First-principles data

monoclinic HgPb$_2$Br$_4$ in C2/m, monoclinic / DFT (PBEsol) / theoretical min. direct gap 1.236 eV
cubic Ti$_5$V$_3$Cr$_{16}$ in P$\bar{4}$3m, cubic / DFT (PBEsol) / average volume per atom 12.6 Å³/atom
HfTaVC2 in R3m, (11-20) surface, 6.2 Å film / HSE06 hybrid DFT / workfunction 3.30 eV
hexagonal VPd$_3$ in P6$_3$/mmc, hexagonal, (0001) surface, slab thickness = 6.6 Å / SevenNet-l3i5 (machine-learned potential) / γ$_{surf}$ 1.10 J m⁻²